DFT results

We ran PBEsol on a silver-on-copper substitution (Ag_{Cu}) (site 3 of 4) in monoclinic Cu8MgY3 (Cm, no. 8) (1 out of 24) and found that its D(E) averaged from about 0.4 eV below to about 0.4 eV above EF is 0.599 states/eV per atom. When the neutral gallium vacancy (V_{Ga}) in orthorhombic AlAsGaN (P2221, no. 17) (32 atoms/cell) is calculated with HSE06, the D(E) averaged from about 0.4 eV below to about 0.4 eV above EF is 0.135 states/eV per atom. When orthorhombic Ge2La5Sn (Fmmm, no. 69) is calculated with r2SCAN, the D(E) averaged from about 0.4 eV below to about 0.4 eV above EF is 1.076 states/eV per atom. We ran HSE06 on a neutral Y-on-Al antisite (site 2 of 3) in CaY2Al9 (R-3m) (48-atom cell) and found that its D(E) averaged from about 0.4 eV below to about 0.4 eV above EF is 0.372 states/eV per atom. We ran WC on Y2LuAu5 (Amm2) and found that its D(E) averaged from about 0.4 eV below to about 0.4 eV above EF is 0.547 states/eV per atom. We ran TM on Y6Al2O (Fm-3m) and found that its D(E) averaged from about 0.4 eV below to about 0.4 eV above EF is 0.895 states/eV per atom. When cubic CSc3Si (Pm-3m, no. 221) is calculated with PBEsol, the D(E) averaged from about 0.4 eV below to about 0.4 eV above EF is 0.421 states/eV per atom, the VRH shear modulus G is 93.00 GPa, the E_VRH is 220.1 GPa, the C11 is 273.3 GPa, the C12 is 37.03 GPa and the C44 is 79.20 GPa. When the neutral oxygen vacancy (V_{O}) (next to 1 Ta and 1 Ti) in trigonal K3O9Ta2Ti (P-3m1, no. 164) (30 atoms/cell) is calculated with r2SCAN+rVV10, the D(E) averaged from about 0.4 eV below to about 0.4 eV above EF is 0.000 states/eV per atom. When a chlorine-on-phosphorus substitution (Cl_{P}) in cubic AlCr6P (Pm-3, no. 200) (1 out of 4) is calculated with optB88-vdW+U, the D(E) averaged from about 0.4 eV below to about 0.4 eV above EF is 0.751 states/eV per atom. We ran PBEsol on Ti substituting for Cr in rock-salt CrN (Fm-3m) (1 in 16) (remark: not the ground state) and found that its D(E) averaged from about 0.4 eV below to about 0.4 eV above EF is 0.948 states/eV per atom, its spin polarization near the Fermi level is 46.49 % and its maximum site-projected spin moment is 1.804 Bohr magnetons. We ran r2SCAN+SOC on the (11-20) face of hexagonal SSc2Te (P63/mmc, no. 194) (t_film = 7.6 Å) and found that its D(E) averaged from about 0.4 eV below to about 0.4 eV above EF is 0.669 states/eV per atom. We ran r2SCAN on triclinic Ag2Mg13 (P-1, no. 2) and found that its D(E) averaged from about 0.4 eV below to about 0.4 eV above EF is 0.331 states/eV per atom. When an indium-on-germanium substitution (In_{Ge}) in rhombohedral Cu2Ge2Mg2Y (R-3m, no. 166) (1 out of 8) is calculated with r2SCAN, the D(E) averaged from about 0.4 eV below to about 0.4 eV above EF is 0.217 states/eV per atom. When a gold-on-iridium substitution (Au_{Ir}) (14-fold site) in tetragonal Al2CrIr2MgTi2 (P-4m2, no. 115) (1 out of 8) is calculated with LDA, the D(E) averaged from about 0.4 eV below to about 0.4 eV above EF is 0.534 states/eV per atom, the spin polarization near the Fermi level is -0.45 % and the maximum site-projected spin moment is 0.896 Bohr magnetons. When monoclinic Al2GaTe3 (C2/m, no. 12) is calculated with r2SCAN, the D(E) averaged from about 0.4 eV below to about 0.4 eV above EF is 0.315 states/eV per atom. We ran r2SCAN+rVV10 on a cadmium-on-magnesium substitution (Cd_{Mg}) in hexagonal Au2MgY (P63/mmc, no. 194) (1 out of 8) and found that its D(E) averaged from about 0.4 eV below to about 0.4 eV above EF is 0.498 states/eV per atom. We ran vdW-DF3-opt2 on the neutral barium vacancy (V_{Ba}) (next to 8 Ba, 5 Ga and 2 Ge) in orthorhombic Ba4Ga3Ge (Pmm2, no. 25) (32 atoms/cell) and found that its D(E) averaged from about 0.4 eV below to about 0.4 eV above EF is 0.886 states/eV per atom. When a bismuth-on-tin substitution (Bi_{Sn}) in trigonal GeSe3Sn (P-31m, no. 162) (1 out of 6) is calculated with r2SCAN+rVV10 (remark: doubtful: the cells may differ in a second way, such as a distortion that only some of them made, so their differences needn't come from the stated change), the D(E) averaged from about 0.4 eV below to about 0.4 eV above EF is 0.273 states/eV per atom. When trigonal HfSe6Te2Zr3 (P3m1, no. 156) is calculated with r2SCAN+D3(BJ), the D(E) averaged from about 0.4 eV below to about 0.4 eV above EF is 0.188 states/eV per atom. When a scandium-on-tantalum substitution (Sc_{Ta}) in triclinic C3Ta2Ti2 (P-1, no. 2) (1 out of 8) is calculated with r2SCAN+SOC, the D(E) averaged from about 0.4 eV below to about 0.4 eV above EF is 0.308 states/eV per atom. We ran TM on a neutral Sn vacancy (site 2 of 2) in Pb3CdSn2Te6 (Pm) (24-atom cell) and found that its D(E) averaged from about 0.4 eV below to about 0.4 eV above EF is 0.260 states/eV per atom. We ran optB88-vdW on a cobalt-on-aluminum substitution (Co_{Al}) in tetragonal AlPt3 (P4/mbm, no. 127) (1 out of 8) and found that its D(E) averaged from about 0.4 eV below to about 0.4 eV above EF is 0.694 states/eV per atom, its spin polarization near the Fermi level is -15.47 % and its maximum site-projected spin moment is 2.120 Bohr magnetons. When tetragonal CoFe4NiPd2 (P4/mmm, no. 123) is calculated with r2SCAN+rVV10, the D(E) averaged from about 0.4 eV below to about 0.4 eV above EF is 0.712 states/eV per atom, the spin polarization near the Fermi level is -65.08 % and the maximum site-projected spin moment is 3.138 Bohr magnetons. When monoclinic HfO4V (P21/c, no. 14) is calculated with PBEsol, the D(E) averaged from about 0.4 eV below to about 0.4 eV above EF is 0.359 states/eV per atom, the spin polarization near the Fermi level is 99.43 % and the maximum site-projected spin moment is 0.857 Bohr magnetons.